Calculated properties

## trigonal K2PdC2 (P-3m1), -0.75% biaxial strain in the (10-10) plane
PBEsol results
remark: doubtful
hole mass (harmonic mean over directions): 0.701 m_e

## litharge (PbO), +0.75% biaxial strain in the (001) plane
vdW-DF-cx results
remark: doubtful
hole mass (harmonic mean over directions): 2.559 m_e

## monoclinic Ag3In2CoO6 (C2/m)
LDA results
remark: doubtful: the gap is so narrow that the bands may be inverted
hole mass (harmonic mean over directions): 1.387 m_e

## sulvanite-type Cu3TaSe4 (P-43m), +2.4% uniaxial strain along [111]
r²SCAN results
hole mass (harmonic mean over directions): 0.681 m_e
energy relative to the unstrained cell: 2.069 meV/atom
uniaxial stress, positive in tension: 1.210 GPa

## orthorhombic ZrPb2O6 (C222)
PBE results
remark: doubtful
hole mass (harmonic mean over directions): 7.090 m_e

## tetragonal HfGeO4 (P-4m2)
LDA results
remark: doubtful
hole mass (harmonic mean over directions): 1.490 m_e

## defect chalcopyrite CdAl2Te4, +3% biaxial strain in the (001) plane, other dimensions held
LDA results
hole mass (harmonic mean over directions): 0.295 m_e
energy relative to the unstrained cell: 10.85 meV/atom
mean in-plane stress, positive in tension: 1.838 GPa

## Y2HfTiO7 (Cm), -3% biaxial strain in the (010) plane
PBEsol results
hole mass (harmonic mean over directions): 1.384 m_e

## trigonal Ga3PAs2 (P3m1), +0.75% shear strain between [0001] and [1-100]
RPBE results
hole mass (harmonic mean over directions): 0.110 m_e

## trigonal In2AlGaN4 (P3m1), -0.8% uniaxial strain along [11-20]
PBEsol results
hole mass (harmonic mean over directions): 0.261 m_e
energy relative to the unstrained cell: 0.564 meV/atom
uniaxial stress, positive in tension: -1.627 GPa

## tetragonal LiCdAsO4 (I-4)
mBJ results
remark: doubtful
hole mass (harmonic mean over directions): 5.334 m_e

## orthorhombic Ce2HfO6 (Immm), +2% uniaxial strain along [100]
PBEsol results
hole mass (harmonic mean over directions): 1.553 m_e
energy relative to the unstrained cell: 2.862 meV/atom
uniaxial stress, positive in tension: 3.921 GPa

## orthorhombic SiSe2, +3% biaxial strain in the (100) plane, other dimensions held
PBEsol+D3(BJ) results
hole mass (harmonic mean over directions): 1.359 m_e

## rhombohedral Mg3Zn2O5 (R-3m), -1.5% uniaxial strain along [0001]
LDA results
hole mass (harmonic mean over directions): 1.174 m_e

## ScInO3 (R3c), -0.75% biaxial strain in the (10-10) plane
PBE results
hole mass (harmonic mean over directions): 1.927 m_e

## monoclinic HfTi3O8 (C2/m), -1.5% uniaxial strain along [001]
GFN1-xTB (tight binding) results
hole mass (harmonic mean over directions): 0.793 m_e
energy relative to the unstrained cell: 0.852 meV/atom
uniaxial stress, positive in tension: -1.833 GPa